Computed values

Calculations on the complex formed by Fe incorporated on the Ga sublattice and P incorporated on the N sublattice in GaN (charge +1, spin 2, about C3v symmetry, nucleus: Ga with 4 N at 1.94 to 1.99 Å, 4.76 Å from the atom with the most spin) with HSE06 (remark: may be spin-contaminated; the isotropic part lacks core polarization) yield a ⁶⁹Ga isotropic hyperfine coupling of 0.84 MHz and a Ga-69 dipolar hyperfine constant A_dip (A∥ = A_iso + 2A_dip) of 0.48 MHz.

With ωB97M-V/SMD//B3LYP-D4, we obtain for hydrolytic cleavage of the silicon–nitrogen bond of the SiCN model compound SiF3-N(CH3)2 by H3O⁺ in aqueous acid (3 additional explicit water molecules, 1 M etchant, associative mechanism) (remark: this method missed its lab check; ωB97M-V's Si-N barriers are far below those from measured etch rates) a maximum Gibbs energy rise from the reactants or any on- or off-path minimum to a later transition state at 25 °C of 60.9 kJ/mol and a base-10 logarithm of the per-bond Eyring rate in s⁻¹ at 25 °C and an etchant concentration of 1 mol L⁻¹ of 2.1.

Calculations on Co on Sn's site in rutile SnO2 [P42/mnm] (net spin 2 μB at charge +1 and 1 μB at charge 0) with r2SCAN (remark: the spin is unsure; one charge would lose its carrier to a band; such energies were too low in their lab check) yield a vertical photoluminescence energy for electron capture at charge +1 of 1.30 eV and a vertical photoionisation energy for hole release from charge state +1 of 0.48 eV.

Calculations on the homogeneous gas-phase protolytic reaction between W(NH2)Cl5 and NH3 producing W(NH2)2Cl4 and HCl with PBE0-D3(BJ)//ωB97X-D3(BJ) (remark: the same calculation in ωB97M-V missed its lab check on activation energies) yield an enthalpy of activation at 298 K (singlet pathway, from separated reactants) of 24.8 kJ/mol.

With PBEsol on r2SCAN+rVV10 geometries, we obtain for the Cr(001)/P4mm-PbTiO3(001)/Cr(001) junction in short circuit (16 cation planes thick, ending in TiO2 below and PbO above, bcc Cr strained to fit the film, abrupt single-domain model, polarized away from the top interface) (remark: not checked against measurements; sensitive to the k-mesh; carriers spilled into the film in r2SCAN+rVV10, so barriers and fields reflect a pinned band edge, not the interface) an internal electric field along the film normal (positive along the polarization) of -0.3 MV/cm.

With collision-limit rate theory on PW6B95-D3(BJ)//ωB97X-D3(BJ), we obtain for the exchange reaction ZrH3Cl(g) + SiH4(g) → ZrH4(g) + SiH3Cl(g) (remark: not checked against measurements; no saddle was found, and the real rate may be far lower) a base-10 logarithm of an upper limit to the limiting high-pressure rate constant k∞ in cm³ molecule⁻¹ s⁻¹ at 100 °C of -29.0, a base-10 logarithm of an upper limit to the limiting high-pressure rate constant k∞ in cm³ molecule⁻¹ s⁻¹ at 200 °C of -24.9, a base-10 logarithm of an upper limit to the limiting high-pressure rate constant k∞ in cm³ molecule⁻¹ s⁻¹ at 300 °C of -22.1 and a base-10 logarithm of an upper limit to the limiting high-pressure rate constant k∞ in cm³ molecule⁻¹ s⁻¹ at 400 °C of -20.2.

Calculations on the exchange reaction RuCl4(g) + SiH(CH3)3(g) → RuHCl3(g) + SiCl(CH3)3(g) with ωB97X-D3(BJ) (remark: a ground state's spin is unsure) yield a ΔSr(T = 298 K, P = 1 bar) of 8.4 J/(mol K) and a zero-point energy difference (products minus reactants) of 1.1 kJ/mol.

With RPBE + harmonic transition-state theory on rescaled rev-vdW-DF2 geometries and vibrations, we obtain for inward diffusive transport of C at the mixed Al–Ru termination of RuAl(110) (1.3 C nm⁻², initial state: lowest-energy site ≤ 2.15 Å deep, final state: lowest-energy site 2.15–4.3 Å deep) (remark: not checked against measurements) a base-10 logarithm of the rate constant in s⁻¹ at 200 °C of -3.3, a base-10 logarithm of the rate constant in s⁻¹ at 300 °C of -0.4 and a base-10 logarithm of the rate constant in s⁻¹ at 400 °C of 1.6.

Calculations on an antiparallel bilayer of CdCl2 on HfSe2 in AbC CbA stacking (sites lettered from the bottom, anions in capitals, strained to a common lattice) with HSE06-D3(BJ) on r2SCAN+rVV10 geometries (remark: not checked against measurements; sensitive to the layer spacing, which this method didn't relax) yield a relative energy ΔE (reference: AbC AcB stacking) of 90.65 meV per unit cell.

With r2SCAN, we obtain for a Hf atom (bonded to 6 O at 1.98 to 2.60 Å; 2.7 Å from the defect's centre; 2.9 Å into the amorphous HfO2 from the electrode's outer plane) at an N vacancy (0.3 Å outside the electrode's outer plane) in a stack of amorphous HfO2 capacitor with TaN(001) electrodes and 4.8 excess O atoms per nm² (remark: one small model of the interface; the stack has a lower, rebuilt form; includes a wider rearrangement of the stack; atoms move off their sites) a Bader atomic charge QB(Hf) in the electronic ground state of 2.71 e and a core-hole-induced increase in on-site electron occupation for bands within about 1 eV of EF of 0.53.

Calculations on an O atom (bonded to 1 In and 2 Ga; 3.36 Å from the defect) at an O vacancy (charge 0; the missing O was bonded to 1 In and 2 Ga; nearest metals In at 1.4 Å, Ga at 1.8 Å, Ga at 2.3 Å, In at 3.5 Å and In at 3.5 Å) in amorphous In-Ga-Zn oxide (In:Ga:Zn = 3:1:1) with r2SCAN (remark: not checked against measurements; a learned potential made the glass; it may ionize in a larger cell; with the core hole its sign may differ) yield an initial-state contribution to the O 1s binding energy shift from the average over O atoms in the defect-free film of 0.30 eV and a defect-induced initial-state shift in the O 1s binding energy of the same atom of 0.04 eV.

With r2SCAN+rVV10, we obtain for NO on an a-HfO2 slab with a surface density of 6.7 F per nm² (adsorbed without dissociation, 0.84/nm²) (remark: one small patch, and a learned potential made the glass; the surface is metastable, as it has a lower form) a net Bader charge of the adsorbate of 0.05 e, a change in vacuum level on adsorption of -0.33 eV and an absolute value of the Hirshfeld magnetic moment on the adsorbate of 0.92 Bohr magnetons.

Calculations on an O atom (bonded to 1 In, 1 Ga and 2 Zn; 3.38 Å from the defect) at an O vacancy (charge +2; the missing O was bonded to 2 In and 1 Zn; nearest metals In at 2.3 Å, Zn at 2.6 Å, Zn at 2.8 Å, In at 2.9 Å and Zn at 3.2 Å) in amorphous oxide with a metal composition of In:Ga:Zn = 2:1:2 with LAK on r2SCAN geometries (remark: such values missed their lab check; a learned potential made the glass) yield a ¹⁷O quadrupolar coupling constant C_Q of 2.12 MHz.

Calculations on an I interstitial in HfN [#225] (lowest-energy site, I kicks out N and occupies its site, I coordinated by 6 Hf and 12 N, host N displaced off-lattice, I referenced to gas-phase I2) with r2SCAN (remark: not checked against measurements; the lowest interstitial has a host atom off its site, which may take a high barrier to reach; the small cell strains the interstitial, raising its energy) yield an energy of solution ΔE_sol (ZPE not included) of 14.18 eV and an E_sol (with ZPE) of 14.22 eV.

Calculations on interstitial O near the interface of Al2O3 on Si(001) (5.2 Å into the amorphous Al2O3 from interface 2, the lower (001) face of Si against Al2O3, bonded to 2 Al + 1 O at charge 0, bonded to 3 Al at charge -2) with r2SCAN (remark: one site in one model; one charge is only metastable; its depth differs with its charge; the same calculation in HSE06 missed its lab check) yield a trap energy ET − EV for the 0/-2 transition, referenced to the Si valence band of -1.29 eV.

With rev-vdW-DF2, we obtain for the reaction (EtCp)* → CH3CH2CCHCHCHCH* on Co/Si-terminated CoSi2(110) (remark: this method missed its lab check) a forward barrier Ea,fwd, referenced to the adsorbed reactant of 0.79 eV.

Calculations on a Zn atom (bonded to 4 O; 2.91 Å from the defect) at an O vacancy (charge +2; the missing O was bonded to 1 In and 3 Zn; nearest metals Zn at 2.1 Å, Zn at 2.3 Å, In at 2.6 Å, Zn at 2.9 Å and Zn at 2.9 Å) in amorphous indium-zinc oxide (1:2 In:Zn) with HSE06 on r2SCAN geometries (remark: such values missed their lab check; a learned potential made the glass) yield a zinc-67 quadrupolar coupling C_Q of 36.1 MHz.

With HSE06 on r2SCAN geometries, we obtain for a Ga atom (bonded to 5 O; 2.54 Å from the defect) at an O vacancy holding one H (charge +1; as H on metal; the missing O was bonded to 2 In and 2 Ga; nearest metals Ga at 1.9 Å, In at 2.3 Å, Ga at 2.5 Å, In at 2.8 Å and Ga at 3.6 Å) in amorphous oxide with a metal composition of In:Ga:Zn = 2:3:1 (remark: such values missed their lab check; a learned potential made the glass) a ⁷¹Ga NMR quadrupolar coupling parameter C_Q of 24.7 MHz.

Calculations on P trapped at a vacancy of Si in TiSi2 [#70] with r2SCAN+rVV10 on rescaled r2SCAN geometries (remark: not checked against measurements; the lowest interstitial has a host atom off its site, which may take a high barrier to reach; in the undisturbed crystal it would dissolve less, bind to vacancies more strongly and perhaps move faster) yield a log₁₀ cv for 50% P trapping at 100 °C (cv in vacancies per host atom) of -68.6, a log₁₀ cv for 50% P trapping at 400 °C (cv in vacancies per host atom) of -37.8 and a log₁₀ cv for 50% P trapping at 800 °C (cv in vacancies per host atom) of -23.5.

Calculations on the complex formed by Ge incorporated on the Y sublattice and N incorporated on the O sublattice in bixbyite Y2O3 (charge -1, spin 1/2, on the Y site with 6 O at a mean 2.28 Å, about C1 symmetry, nucleus: O with 3 Y at 2.19 to 2.20 Å, 2.9 Å from the atom with the most spin) with PBEsol on HSE06 geometries (remark: this charge is never the stable one) yield a ¹⁷O Fermi contact term of -20.6 MHz, an axial component of the ¹⁷O hyperfine tensor, (A∥ − A_iso)/2 of -4.81 MHz, a ¹⁷O CQ of -0.50 MHz and an atomic spin population (Voronoi partitioning) of 0.043 electrons.

With r2SCAN+rVV10, we obtain for an N atom (bonded to 3 C, and to Si of the surface) of intact adsorbed NMe3 on clean (010)-oriented NiSi surface (Pnma convention, b shorter than a and c) (at a coverage of 0.89/nm²) (remark: the thin slab distorts; the surface is metastable, as it has a lower form) a N–C bond length of 1.48 Å, a distance from adsorbate N to the bonded surface Si atom of 2.05 Å and a vertical distance above the highest heavy atom of the adsorbate-free surface of 2.0 Å.

With HSE06, we obtain for Ba on W's site in WO3 [P21/c] (remark: the host's gap is unsure) an ε(0/-2) − Ev of 1.80 eV, an Ec − ε(0/-2) of 1.37 eV, an ε(-2/-4) − Ev of 2.29 eV and an Ec − ε(-2/-4) of 0.87 eV.

Calculations on the reaction Rh(MeCp)(chd)* → Rh(MeCp)* + chd* on Rh(111) precovered with 7.6 O per nm² (1.57 nm² cell, chd: 1,3-cyclohexadiene) with harmonic transition-state theory on r2SCAN+rVV10//rev-vdW-DF2 (remark: the same calculation in rev-vdW-DF2 missed its lab check on clean surfaces' barriers; includes a transfer of charge that depends on the cell, and is probably overstated; the layer has a lower arrangement that the search missed; the search may have missed a lower arrangement of the layer; DFT didn't follow the whole path; the slab's lower magnetic state isn't used; may be too fast, as any rise to the separated fragments isn't counted) yield a log10 k_fwd (s⁻¹) at 200 °C of 4.4, a log10 k_fwd (s⁻¹) at 300 °C of 5.6 and a log10 k_fwd (s⁻¹) at 400 °C of 6.5.

Calculations on the reaction Si2Cl6* → SiCl2SiCl3* + Cl* on Si-terminated NbSi2(10-12) precovered with 3.9 CH3O per nm² (1.53 nm² cell) with harmonic transition-state theory on rev-vdW-DF2 (remark: this method missed its lab check on clean surfaces' barriers; the surface itself rearranges; the layer rearranges into a higher form than its reference, and a lower one may exist; an adsorbed state may be short-lived; may be too fast, as any rise to the separated fragments isn't counted) yield a log10 k_fwd (s⁻¹) at 200 °C of 6.4, a log10 k_fwd (s⁻¹) at 300 °C of 7.5 and a log10 k_fwd (s⁻¹) at 400 °C of 8.3.